[optB88-vdW//rev-vdW-DF2] CF₃C(O)CO* fragmentation step giving CF₃CO* + CO* on an Rh(211) slab (remark: the same calculation in rev-vdW-DF2 missed its lab check): ETS − EIS, with the adsorbed reactant as initial state = 0.47 eV
[rev-vdW-DF2] Ru(Me-amd)2(CO) adsorbed on Ru(0001), Me-amd: N,N'-dimethylacetamidinate (remark: this method missed its lab check): formation energy w.r.t. Ru(s) + CH₄(g) + NH₃(g) + H₂O(g) + H₂(g) = 7.37 eV
[optB88-vdW//rev-vdW-DF2] CH₂CHCCH* → CH₂CHCC* + H* on Mo(321) (remark: the same calculation in rev-vdW-DF2 missed its lab check): ETS − EIS, with the adsorbed reactant as initial state = 0.94 eV, TS energy vs. gas-phase reactant = -3.81 eV
[HISS] substitutional N at the O site in a-InGaZnO with In:Ga:Zn = 2:2:1, O site, original bond lengths 1.86 Å (Ga), 2.09 Å (In), 2.23 Å (In), Fermi energy at the CBM, relative to ½N₂ and ½O₂ (remark: a learned potential made the glass; not checked against measurements, and a related check on crystals missed; one site in one model): E_f (q = -1) = 3.61 eV